Task: estimate the band alignment (HSE06, as a correction to r²SCAN+rVV10) result for a Cl$_6$Rb$_2$Si(111) slab in Fm$\bar{3}$m (against: GaAs).
Answer: barrier for electrons from GaAs by HSE06 1.00 eV, barrier for holes from GaAs by HSE06 1.98 eV and limiting barrier from GaAs by HSE06 1.00 eV